Simulation summary

a-InGaZnO₄, In atom (neighbours O at 2.06, 2.12, 2.13 and 2.19 Å; H at 1.86 Å; nearest metal In at 3.16 Å; 1.86 Å from the defect) at interstitial H (charge -1; as H on metal; nearest metals In at 1.9 Å, In at 2.2 Å, Ga at 2.6 Å, Ga at 2.6 Å and Zn at 2.8 Å) by LAK ΔSCF on r2SCAN geometries (remark: not checked against measurements; a learned potential made the glass; usually not the lowest form at this charge; without the cell's charged background, about 0.2 eV higher per unit of positive charge) → ΔBE(In 3d) relative to the In mean in the defect-free film -0.30 eV
a-SiC:H with 42 at.% H (modeled as Si₄₀C₄₄H₆₀), reaction Si-CH3 + H2O → Si-OH + CH4 of one molecule with one Si-CH3 bond, attack at Si in 4-fold C coordination, breaking a typical 1.88 Å bond to C, which has 3 H and 1 Si nearest neighbors and bond angles of 106°, 108° and 120° with that bond by PBE0-D3(BJ) on r2SCAN+rVV10 geometries (remark: the glass is a bond-switching model) → calculated zone-centre energy gap of the cell prior to the molecule's arrival 4.47 eV, calculated Eg(Γ) of the cell in the reactant complex 4.46 eV, calculated zone-center band gap of the transition-state supercell 4.44 eV, calculated band gap Eg of the simulation cell (Γ point, product) 4.46 eV